First-principles data

BaGa (space group P6₃/mmc, hexagonal), point defect Gaᵢ⁰, Ba-rich case, periodic cell with 24 atoms | DFT-r2SCAN (remark: doubtful) | formation enthalpy: 0.87 eV
Al₂RhRu (space group Fm-3m, cubic), point defect Al_Rh⁰, 32-atom supercell, elemental reference states | DFT-HSE06 (remark: doubtful: it includes the strain energy of another functional's geometry) | formation enthalpy: 1.85 eV
AlGa₂In₄P₇ (space group R3m, rhombohedral), point defect v_In⁰ (site 4 of 4), 42-atom supercell, elemental reference states | OFR2 (remark: doubtful: it includes the strain energy of another functional's geometry) | formation enthalpy: 4.07 eV
Rh₃Ru₄ (space group P6₃/m, hexagonal), point defect v_Rh⁰, Ru-rich case, periodic cell with 28 atoms | DFT-PBEsol | formation enthalpy: 2.30 eV
MoS₆WZr, point defect Mo_S⁰ (next to 2 Mo and 1 W) in a sheet, 27-atom supercell, elemental reference states | mBEEF (remark: doubtful: it includes the strain energy of another functional's geometry) | formation enthalpy: 3.40 eV
SbScSr (space group I4/mmm, tetragonal), point defect v_Sb⁰, 30-atom supercell, elemental reference states | PET-OMat-S (machine-learned potential) | formation enthalpy: 3.64 eV
Hf4TiS10 (space group P-3m1), neutral Hf vacancy (site 1 of 2), 45-atom cell, from the pure elements | HSE06+D3(BJ) (remark: doubtful: it includes the strain energy of another functional's geometry) | formation enthalpy: 8.02 eV
IrO₅SrZn (space group C2/c, monoclinic), point defect Ir_Zn⁰, 32-atom supercell, elemental reference states | DFT (LDA) (remark: doubtful: it includes the strain energy of another functional's geometry) | formation enthalpy: 2.21 eV
CuI₃ (space group P-1, triclinic), point defect v_I⁰ (site 3 of 3), Cu-rich case, periodic cell with 32 atoms | DFT-r2SCAN | formation enthalpy: 0.32 eV
Tl2Sn2S3 (space group C2/c), neutral Sn vacancy, 28-atom cell, from the pure elements | MACE-MPA-0 (machine-learned potential) | formation enthalpy: 1.36 eV
AgSe₃Sn₂Te (space group R-3m, rhombohedral), point defect Nᵢ⁰, 28-atom supercell, elemental reference states | PET-MAD-S 1.6 (machine-learned potential) | formation enthalpy: 1.86 eV
CoNi₂Si₄V₂ (space group P3m1, trigonal), point defect Va_Si⁰ (next to 1 Co, 3 Ni and 6 Si), 36-atom supercell, elemental reference states | DFT-PBEsol | formation enthalpy: 2.41 eV